Calculated properties

At the HSE06 on r2SCAN geometries level, an O atom (bonded to 1 In and 2 Ga; 2.84 Å from the defect) at interstitial H (charge -1; as a hydroxyl; nearest metals Ga at 2.4 Å, In at 2.7 Å, In at 2.7 Å, In at 2.8 Å and In at 2.8 Å) in amorphous 2:1:1 indium-gallium-zinc oxide (remark: such values missed their lab check; a learned potential made the glass; metals trap two of the electrons, and in HSE06 such forms are almost never as stable as charge +1) shows a ¹⁷O C_Q of 3.62 MHz.

According to LAK on r2SCAN geometries, an O atom (bonded to 1 In, 1 Ga and 2 Zn; 3.92 Å from the defect) at interstitial H (charge -1; as a hydroxyl; nearest metals Ga at 2.4 Å, Zn at 2.4 Å, Zn at 2.6 Å, Zn at 2.7 Å and Zn at 2.9 Å) in amorphous 2:1:2 indium-gallium-zinc oxide (remark: such values missed their lab check; a learned potential made the glass; metals trap two of the electrons, and in HSE06 such forms are almost never as stable as charge +1; includes a lasting rearrangement of the glass) has a ¹⁷O C_Q of 1.97 MHz.